Calculated properties

Calculations on the DyGa2Sn14(100) surface (F-43m) with r²SCAN (remark: 4f levels left out) yield a valence band maximum below the vacuum level of 4.50 eV.
With r²SCAN, we obtain for the PbZrO3(001) surface (P4/nmm) a valence band maximum below the vacuum level of 4.88 eV.